DFT results

formula, functional, remark, result
P2/c GdTaO4(001) on Cm ScAl3N4(010) [wurtzite (11-20)], r2SCAN+rVV10, -, W_sep 2.83 J/m2; shortest interatomic distance across the interface 1.79 Å; interface dipole potential 1.67 eV
CsCl-type LiTl (111)/hexagonal K3Bi (10-10) Schottky contact, r2SCAN+rVV10 with HSE06 band edges, this method failed a lab check: a barrier's change between two metals on one substrate, barrier height Φ_Bn -0.32 eV